Calculated properties

| Crystal | Space group | Case | Method | Remark | Result |
|---|---|---|---|---|---|
| GaN | - | As–P complex (AsN–PN), charge +1, spin 1/2, about C1 symmetry, nucleus: P with 4 Ga at 2.23 to 2.28 Å, part of the defect, 3.0 Å from the atom with the most spin | DD-PBE0 on HSE06 geometries | the isotropic part lacks core polarization | A_iso(³¹P) 164 MHz; ³¹P anisotropic hyperfine coupling constant b (A∥ = a + 2b) 104 MHz |
| a-InGaZnO (In:Ga:Zn = 10:1:1) | - | O atom (bonded to 3 In at 2.09 to 2.21 Å) (the higher in coupling of 2 such), defect-free, quenched sample 5 | r2SCAN with semicore states | such values missed their lab check; a learned potential made the glass | nuclear quadrupole coupling constant C_Q of ¹⁷O 4.71 MHz |
| Mo(CO)2* → Mo(CO)* + CO* on Si-terminated Mo5Si3(110) | - | - | rev-vdW-DF2 | this method puts whole depositions too far uphill | surface reaction energy ΔE, each adsorbate in its own cell 0.00 eV |
| Si | - | Ge–Te complex (GeSi–TeSi), charge +1, spin 1/2, about C3v symmetry, nucleus: Si with 4 Si at 2.36 Å, 4.47 Å from the atom with the most spin, mean of 3 alike | DD-PBE0 on HSE06 geometries | probably depends on the cell's size; sensitive to the k-mesh; the isotropic part lacks core polarization | isotropic HFCC of ²⁹Si -15.4 MHz; ²⁹Si dipolar hyperfine coupling T (A∥ = a_iso + 2T) 0.09 MHz |
| amorphous La2Si2O7 | - | reaction Si-O + HF → Si-F + H-O of one molecule with one Si-O bond, at one 1.61 Å bond picked for a low transition state, with the attacked Si bonded to 4 O, and the leaving O to 1 Si and 2 La at angles of 121° and 125° to the bond | PBE0-D3(BJ) on r2SCAN+rVV10 geometries | the same calculation in r2SCAN+rVV10 missed its lab check on reaction energies; a learned potential made the glass; other bonds change too; the search is unsure in glasses with a metal; the attacked bond doesn't fully break | energy of reaction from the separated gas molecule and glass, negative when energetically favored -0.51 eV |
| In-Zn-O in the amorphous phase (In:Zn at. ratio 2:1) | - | In atom (bonded to 4 O at 2.05 to 2.12 Å), defect-free, quenched sample 8 | LAK on r2SCAN geometries | such values missed their lab check, which had only other elements; a learned potential made the glass | ¹¹⁵In nuclear quadrupole coupling constant (C_Q) 223 MHz |
| gaseous Al(C5Me5)Me | - | name: methyl(pentamethylcyclopentadienyl)aluminium | G0W0@ωB97X-D3(BJ)//ωB97X-D3(BJ) | not checked against measurements | electron binding energy of occupied level 19, numbered downward from the highest with degenerate levels taken together 20.1 eV; electron binding energy of occupied level 20, numbered downward from the highest with degenerate levels taken together 21.2 eV; electron binding energy of occupied level 21, numbered downward from the highest with degenerate levels taken together 22.8 eV; electron binding energy of occupied level 22, numbered downward from the highest with degenerate levels taken together 23.0 eV; electron binding energy of occupied level 23, numbered downward from the highest with degenerate levels taken together 24.4 eV; electron binding energy of occupied level 24, numbered downward from the highest with degenerate levels taken together 27.2 eV |
| otherwise Cl-covered Ge(001)-2×1 | - | band of the umbrella of SiH3 bonded to Ge (one mode per cell) at the reacting site after the step SiH4(g) → SiH3* + H* (at the two atoms of one dimer (bare Ge and bare Ge)), 2.6 nm² cell | r2SCAN+rVV10 | not checked against measurements; the product may have lower forms | infrared intensity I⊥ (per cell, field perpendicular to the surface plane) 82 km/mol |
| additional molybdenum atom in the amorphous MgAl2O4 matrix | - | charge +3, Fermi level at mid-gap, mean over cells' lowest sites | HSE06 on r2SCAN geometries | not checked against measurements; a learned potential made the glass | solution energy referenced to the isolated Mo atom -3.28 eV |
| 4H-SiC | P63mc | Mg on Si's site next to a vacancy of Si, on the hexagonal site of Si and the quasi-cubic site of Si, net spin 2 μB at charge -2 and 3 μB at charge -3 | HISS + one-dimensional multiphonon theory with HSE06 coupling | the same atoms are lower as another defect; the spin is unsure; may be a broken-symmetry spin state; the pair isn't bound at some charges; other routes probably dominate; such values missed their lab check badly, and real capture can be far faster | direct multiphonon-emission cross section for conduction-band electron capture at 300 K, q = -2 6.6e-24 cm² |
| diamond (C) | - | O–O complex (OC–OC), charge +1, spin 1/2, about Cs symmetry, nucleus: C with 4 C at 1.47 to 1.55 Å, 1.47 Å from the atom with the most spin, mean of 2 alike | r2SCAN on HSE06 geometries | - | Voronoi spin population of the atom -0.007 electrons |
| wurtzite AlN | P63mc | Zr on Al's site next to a vacancy of N, charge +1, spin 1/2, about Cs symmetry, nucleus: Al with 4 N at 1.87 to 1.89 Å, 3.18 Å from the atom with the most spin, mean of 2 alike | HSE06 hybrid DFT | the isotropic part lacks core polarization | ²⁷Al isotropic hyperfine coupling constant 5.92 MHz; axial part b of the aluminum-27 hyperfine interaction (A∥ = A_iso + 2b) 0.64 MHz |
| the product complex of the gas-phase ligand exchange InF3 + In(CH3)3 → In(CH3)F2 + In(CH3)2F | - | singlet | r2SCAN-D4//ωB97X-D3(BJ) | not checked against measurements | relative enthalpy at 298 K (vs. separated reactants) -294.2 kJ/mol |
| CoSi2 | Fm-3m | C atoms randomly occupying interstitial sites, 5.8 per 100 lattice sites, begun on the site that a learned potential chose | DFT (PBEsol) | the interstitials may not be on their most stable site; many defects may have changed form on relaxing; not fully relaxed | typical nearest-neighbor distance d(Co–Co) 3.08 Å; typical interatomic distance from cobalt to the closest silicon atom 2.22 Å; typical nearest-neighbor distance d(Si–Si) 2.52 Å |
| one additional O atom incorporated in an amorphous Ti60Ni40 matrix | - | mean over cells, without zero-point energy | PBEsol on rescaled r2SCAN geometries | not checked against measurements; for H in metallic glasses such barriers are mostly above the measured ones; a learned potential made the glass | Ea,perm (per atom, vs. triplet O2 gas) -3.53 eV; diffusion activation energy 2.21 eV |
| reaction Ni(iPr-amd)2* → Ni(iPr-amd)* + iPr-amd* on Ni/Si-terminated NiSi(111) precovered with 2.6 H per nm² | - | 1.54 nm² cell, iPr-amd: N,N'-diisopropylacetamidinate | r2SCAN+rVV10//rev-vdW-DF2 | the same calculation in rev-vdW-DF2 missed its lab check on clean surfaces' barriers; the layer rearranges into a higher form than its reference, and a lower one may exist | transition-state energy relative to the adsorbed reactant 0.12 eV |